crystal & symmetry & case & functional & remark & result \\
\hline
gaseous SiEt2Cl2 & - & name: dichlorodiethylsilane & ωB97M-V//ωB97X-D3(BJ) & not checked against measurements & first vertical ionization energy 10.31 eV; ionization energy (adiabatic) 9.56 eV \\
amorphous In-Ga-Zn oxide (In:Ga:Zn = 1:2:1) & - & O atom (bonded to 2 In and 1 Ga; 2.94 Å from the defect) at interstitial H (charge +1; as a hydroxyl; nearest metals In at 2.5 Å, Ga at 2.5 Å, In at 2.6 Å, Ga at 3.0 Å and Ga at 3.0 Å) & r2SCAN meta-GGA & such values missed their lab check; a learned potential made the glass; includes a lasting rearrangement of the glass & C_Q(¹⁷O) 4.58 MHz; asymmetry ηQ of the quadrupole coupling tensor 0.66 \\
AlN(10-10) with all top-layer Al and N atoms singly terminated by OH and H, respectively & - & etch step *Al + *OH + HF(g) → *Al-F + H2O(g) (HF turning OH into H2O), 0.93 nm² surface cell & r2SCAN+rVV10 & the surface is metastable, as it has a lower form & energy of the highest occupied state of the initial slab, referenced to vacuum -6.95 eV; vacuum-referenced lowest unoccupied eigenvalue of the slab prior to the step -1.85 eV; difference in outward supercell dipole between the transition state and the starting surface (TS minus surface) 0.06 e Å \\
HfO2 (polar orthorhombic Pca2₁) doped with Ca on 6.25% of the cation sublattice and charge-balanced by vacancies on 3.12% of O sites & - & fully relaxed at zero stress, one Hf30Ca2O62 special quasirandom structure, uniform switching path that exchanges the polar and spacer layers & r2SCAN meta-GGA & the same calculation in r2SCAN+rVV10 missed its lab check; real films switch at far lower fields & forward intrinsic coercive field (maximum-slope estimate from the switching path) 11.1 MV/cm; intrinsic coercive field from the maximum slope of the switching path, backward 6.2 MV/cm \\
monoclinic HfO2 & P21/c & Ti on Hf's site, charge +1, spin 1/2, about C1 symmetry, nucleus: Hf with 7 O at 2.03 to 2.23 Å, 2.23 Å from the atom with the most spin & HSE06 hybrid DFT & hardly checked against measurements for such a metal; the isotropic part lacks core polarization & ¹⁷⁷Hf Fermi contact hyperfine interaction -14.0 MHz; b(¹⁷⁷Hf) in A∥ = a + 2b -0.66 MHz \\
amorphous Ga2O3 & - & O atom (bonded to 3 Ga; 3.97 Å from the defect) at interstitial H (charge +1; as a hydroxyl; nearest metals Ga at 2.5 Å, Ga at 2.6 Å, Ga at 2.6 Å, Ga at 3.2 Å and Ga at 3.3 Å) & HSE06 on r2SCAN geometries & such values missed their lab check; a learned potential made the glass & C_Q(¹⁷O) 6.18 MHz \\
Ta at the Ru(0001)/β-Si3N4(0001) coincidence interface & - & 1.58 nm² of interface per solute atom, surface cell ratio 25:3, relative rotation 30°, residual Si3N4 strain 2.6% / 2.6% & DFT (PBEsol) & the same calculation in r2SCAN missed its lab check; an idealized interface, with no sites tried inside the Si3N4; includes a transfer of charge that parted faces wouldn't have & effect of solute on work of separation, per solute atom, Rice-Wang (positive = cohesion-enhancing, negative = embrittling), Si3N4-side fracture surface carrying the solute 1.96 eV \\
amorphous 2:1:1 indium-gallium-zinc oxide & - & O atom (bonded to 3 In and 1 Zn; 3.15 Å from the defect) at an O vacancy (charge +2; the missing O was bonded to 1 In and 2 Ga; nearest metals In at 2.1 Å, Ga at 2.6 Å, Ga at 2.7 Å, Zn at 3.2 Å and In at 3.3 Å) & r2SCAN meta-GGA & such values missed their lab check; a learned potential made the glass; the sign means little, as η is near 1 & C_Q(¹⁷O) -2.98 MHz; asymmetry ηQ of the quadrupole coupling tensor 0.98 \\